crystal  space group  case  functional  DOS within ~0.4 eV of EF [states/eV per atom]
Ge2Po2TeS  Pm  1 + 1 superlattice  rev-vdW-DF2  0.316
Co-Pb compound CoPb2  I4/mcm, tetragonal  -  r2SCAN meta-GGA  0.842